r2SCAN meta-GGA run on Ti on Ga's site near the interface of amorphous Al2O3 on β-Ga2O3(-201), β-Ga₂O₃, d = 2.3 Å from interface 1 (remark: one site in one model; shallow levels aren't counted) finished: stable charge with the Fermi level at the VBM of β-Ga2O3 = 1 e, stable charge with the Fermi level at the CBM of β-Ga2O3 = 0.00 e
TASK run on an O vacancy near the interface of amorphous SiO2 on β-Ga2O3(010), 5.3 Å into the β-Ga2O3 from interface 1, at a site bonded to 3 Ga (remark: one site in one model; shallow levels aren't counted) finished: stable charge with the Fermi level at the VBM of β-Ga2O3 = 2 e, stable charge with the Fermi level at the CBM of β-Ga2O3 = 0.00 e